Computed values

Formula	Case	Theory	Remark	ΔE_des of the etch product [eV]
α-AlF3(01-12) at its fivefold site	reaction Al* + 3 F* → Al vacancy + AlF3(g) at a top Al atom (originally bonded to 5 F), 1.92 nm² cell	ωB97M-V//r2SCAN+rVV10	not checked against measurements	5.46